[r²SCAN] LaCoGe2 (001) surface (Cmcm), 12.6 Å film: surface formation energy = 1.21 J/m²
[HSE] La3AuAg3 (100) surface (Imm2), 9.3 Å film (remark: doubtful: it includes the strain energy of another functional's geometry): surface formation energy = 0.83 J/m²